First-principles data

When RbK2IF8 (I-4m2) is calculated with r2SCAN, the electron band mass is 3.40 m₀.